Simulation summary

[LAK on r2SCAN geometries] amorphous InGaZnO4, O atom (neighbours Zn at 1.90 Å (which has 3 O), In at 2.05 Å (5 O), In at 2.23 Å (6 O); 2.97 Å from the defect) at an O vacancy (charge +1; the missing O was bonded to 1 Ga and 3 Zn; nearest metals Zn at 1.8 Å, Zn at 1.9 Å, Zn at 2.6 Å, Ga at 3.0 Å and In at 3.4 Å) (remark: a learned potential made the glass; this form is never the stable one in HSE06): net s spin on the atom (in its PAW sphere) = 0.006 electrons, net p spin on the atom (in its PAW sphere) = 0.083 electrons